Calculated properties

Pt4AgTi3Cu2 (space group Pmmm) by MACE-MPA-0 (machine-learned potential) => energy of formation -0.56 eV per atom